PBEsol gives an orthorhombic perovskite NaOsO3(100) slab (t_film = 5.4 Å) a workfunction of 4.66 eV.

PBEsol gives a (100) surface slab of SrPdZnSn2 (thickness: approx. 9 Å, indexing: ordered cell, substitution: Au for outermost Pd) a workfunction of 3.99 eV.